DFT results

Al/Ru-terminated RuAl(110) slab with Zr substituted for one of its top-layer Ru atoms by rev-vdW-DF2 => vertical position of Zr above the clean surface's outermost atoms 0.09 Å, Zr displacement from the ideal lattice site 0.11 Å, Zr–Al nearest-neighbour distance 2.78 Å, Zr–Ru nearest-neighbour distance 2.84 Å, Bader charge on Zr 1.13 e, maximum displacement of the host atoms 0.29 Å